Simulation summary

Task: estimate the DFT-PBEsol result for AlY4Ga3 (space group P4/mmm).
Answer: formation energy -0.6 eV per atom

Task: estimate the r2SCAN+rVV10 result for TaZrScO<sub>6</sub> (space group P4<sub>2</sub>nm).
Answer: formation energy -3.6 eV per atom